First-principles data

compound & symmetry & system & theory & remark & depth of the conduction band minimum below the vacuum level in semilocal DFT [eV] & ionization potential (semilocal DFT) [eV] \\
\hline
tetragonal SrCa$_{3}$N$_{2}$F$_{2}$ & P-4m2 & (100) surface plane & r2SCAN meta-GGA & from the mean of two faces 0.5 eV apart; about 0.6 eV less on a face of like energy & 0.79 & 2.24 \\
orthorhombic indium orthoarsenate & Pbcn & (010) surface plane & r²SCAN+rVV10 & - & 6.35 & 8.81 \\